## the gas-phase reaction RuH2(PF3)4 → RuH2(PF3)3 + PF3
a collision-limit estimate on r2SCAN-D4//PBE0-D3(BJ) with Lindemann falloff results
remark: not checked against measurements
log10(k_max / s⁻¹) at 300 °C in 100 Pa N2, with k_max an upper bound on the rate constant: 1.8

## gas-phase reaction WH2Cp2 → WH2Cp + Cp
a collision-limit estimate on CCSD(T)//PBE0-D3(BJ) with Lindemann falloff results
remark: not checked against measurements; a ground state's spin is unsure; the products need a change of spin
log10(k_max / s⁻¹) at 300 °C in 100 Pa N2, with k_max an upper bound on the rate constant: -26.8

## the gas-phase reaction Cu(P(CH3)3)Cp → CuCp + P(CH3)3
a collision-limit estimate on PBE0-D3(BJ) with Lindemann falloff results
remark: not checked against measurements
log10(k_max / s⁻¹) at 300 °C in 100 Pa N2, with k_max an upper bound on the rate constant: -2.7